Computed values

Compound; Case; Method; Remark; Area share of the (111) faces [%]; Area share of the (100) faces [%]; Area share of the (010) faces [%]; Area share of the (001) faces [%]; Area share of the (110) faces [%]; Area share of the (011) faces [%]
Wulff shape of polar orthorhombic (Pca21) Hf0.5Zr0.5O2; polar axis c, with water at a chemical potential of -1.5 eV from a free molecule's energy at 0 K, built from the faces (001), (010), (011), (100), (101), (110), (111); r2SCAN+rVV10; not checked against measurements; 47; 11; 5; 9; 15; 6